Simulation summary

Formula & Symmetry & System & Functional & Average DOS within approximately ±0.2 eV of the Fermi level [states/eV per atom] & Degree of spin polarisation around E$_{F}$ [%] & Largest on-site spin moment [μ_B] \\
\hline
Hf$_{2}$MnRh & No. 123 & (110) face, 11.2 Å thick layer & HSE & 0.299 & -15.03 & 3.867 \\